1. Rb2B4O7 [P-1]: r2SCAN electron effective mass 0.60 electron masses
2. Cl3 I1 K4 [Cmmm]: r2SCAN+rVV10 electron effective mass 0.43 electron masses
3. Ac1 C1 I1 N2 [P2₁/m]: r2SCAN electron effective mass 1.30 electron masses
4. LiGdSe2 [R-3m]: r2SCAN electron effective mass 0.56 electron masses